Calculated properties

crystal & symmetry & case & theory & calculated band gap [eV] \\
\hline
MnB4 & Pnnm & spins ferromagnetic & DFT-PBEsol & 0.0 \\